Calculated properties

the reaction SiH2I2* → SiH2I* + I* on Co/Si-terminated CoSi(100) precovered with 2.6 acac per nm², 1.56 nm² cell, acac: acetylacetonate
functional: RPBE//rev-vdW-DF2
remark: it may split as it lands; the reactant is unbound in this method, so this means little
forward barrier Ea,fwd, referenced to the adsorbed reactant: 0.25 eV